Simulation summary

pristine W(110), isopropoxodimethylaluminium adsorbed on a full inhibitor layer of acetic acid (bound by AcOH → C2H3O2* + ½ H2; 7.4 per nm²), surface cell area 1.48 nm²; rev-vdW-DF2//r2SCAN+rVV10 (remark: not checked against measurements); molecular E_ads, negative for exothermic adsorption -1.26 eV
amorphous HfO₂ with 6.7 OH per 100 Å² of surface, methoxo(methyl)bis(methylcyclopentadienyl)hafnium adsorbed on a full inhibitor layer of butanethiol (bound by BuSH + OH* → C4H9S* + H2O; 3.3 per nm²), less one molecule per cell,, surface cell area 1.19 nm²; rev-vdW-DF2//r2SCAN+rVV10 (remark: not checked against measurements; one patch of a glass that a learned potential made); molecular E_ads, negative for exothermic adsorption -0.83 eV
amorphous SiO₂ with 4.1 OH per 100 Å² of surface, HfCl4 adsorbed on a full inhibitor layer of 1,2,4-triazole (bound by triazole + OH* → C2H2N3* + H2O; 3.4 per nm²), less one molecule per cell,, surface cell area 1.45 nm²; r2SCAN+rVV10 (remark: not checked against measurements; one patch of a glass that a learned potential made; the slab has a lower form); molecular E_ads, negative for exothermic adsorption -1.69 eV
pristine Ru(0001), trimethylaluminium adsorbed, surface cell area 1.01 nm²; RPBE//r2SCAN+rVV10 (remark: not checked against measurements); molecular E_ads, negative for exothermic adsorption -0.29 eV
TiN (100), bare, tricarbonyl(trimethylenemethane)ruthenium adsorbed on a full inhibitor layer of pyridine (bound by pyridine → C5H4N* + ½ H2; 4.5 per nm²), less one molecule per cell,, surface cell area 1.78 nm²; r2SCAN+rVV10 (remark: not checked against measurements); molecular E_ads, negative for exothermic adsorption -0.48 eV
amorphous Al₂O₃ with 7.2 OH per 100 Å² of surface, trimethylamine adsorbed, surface cell area 1.11 nm²; r2SCAN+rVV10 (remark: not checked against measurements; one patch of a glass that a learned potential made; the slab has a lower form); molecular E_ads, negative for exothermic adsorption -1.41 eV
amorphous Si3N4 with 4.3 NH2 and 4.3 NH per nm², MoCl5 adsorbed on a full inhibitor layer of octylphosphonic acid (bound by OctPO3H2 + NH2* → PC8H18O3* + NH3; 4.3 per nm²), less one molecule per cell,, 1.16 nm² cell; rev-vdW-DF2//r2SCAN+rVV10 (remark: not checked against measurements; one patch of a glass that a learned potential made; the reference layer relaxed to a lower form; the slab has a lower form); molecular E_ads, negative for exothermic adsorption -0.46 eV
pristine Mo(110), (cyclopentadienyl)indium adsorbed, surface cell area 1.12 nm²; r2SCAN+rVV10 (remark: the adsorbed molecule has a nearly broken bond); molecular E_ads, negative for exothermic adsorption -2.71 eV